DFT results

## trigonal CsVMo2O8 in P-3m1, under 4 GPa pressure
PBEsol results
net moment: 0.17 μB/atom

## CrBi2S2Te2, sheet, +4.5% biaxial strain in its plane
PBE results
net moment: 0.57 μB/atom

## orthorhombic Mn2FePtZn4 in Pmmm, +1% [100] uniaxial strain
PBE results
net moment: 1.10 μB/atom

## orthorhombic FeCo2Pt in Pmm2
LDA (VWN) results
net moment: 1.53 μB/atom

## orthorhombic MnVO4 in Cmmm
LDA results
net moment: 0.51 μB/atom

## orthorhombic VSnS4 in Cmmm, under 0.5 GPa pressure
LDA results
net moment: 0.15 μB/atom

## trigonal Sr2VSnS6 in P-3m1
PBEsol results
net moment: 0.10 μB/atom

## monoclinic GaVTe4 in P2/m
PBE+D3(BJ) results
net moment: 0.00 μB/atom

## tetragonal CdFeF4 in P4/mmm
r2SCAN results
net moment: 0.00 μB/atom

## orthorhombic Ru3Ni3P4 in Pmm2
r2SCAN results
net moment: 0.10 μB/atom

## trigonal MnZnO2 in P3m1
revPBE results
remark: not the ground state
net moment: 1.24 μB/atom

## MnAl2TiO6 in R3, on the lattice of MnNi2TiO6
PBE results
net moment: 0.50 μB/atom